2-atom Nb nanocluster on the CH3-capped Si(111) surface, one CH3 per top Si atom, most stable structure located, not reacted with the substrate / HSE06+D3(BJ)//r2SCAN+rVV10 (remark: the same calculation in r2SCAN+rVV10 missed its lab check; rests on an intact structure that is metastable against reacting with the surface) / average binding energy per atom of the supported cluster, free-atom reference (positive = bound): 2.10 eV
CH3CHCH adsorbed on Si/Ti-terminated Ti5Si3(0001) / rev-vdW-DF2 (remark: this method missed its lab check; the program warned about an electronic state; some starts fell apart, so it may be short-lived) / formation energy relative to CH4(g) and H2(g): 1.14 eV
nickel adatom on the aluminum-terminated NiAl(100) surface / r2SCAN+rVV10//rev-vdW-DF2 (remark: the same calculation in rev-vdW-DF2 missed its lab check) / formation energy, Ni(s) reference: 0.05 eV
an O vacancy near the interface of amorphous Al2O3 on amorphous InGa3Zn2O8, 2.3 Å into the amorphous InGa3Zn2O8 from interface 2, total charge 0, reaction: the O vacancy + H2 → 2 H on its cations / r2SCAN+rVV10 (remark: one path at one site in one model; only one step of a longer route, starting from an intermediate; not checked against measurements) / energy barrier from the initial state to the transition state: 0.44 eV / back-reaction barrier, E_b,rev: 1.34 eV / ΔE = E_final − E_initial: -0.90 eV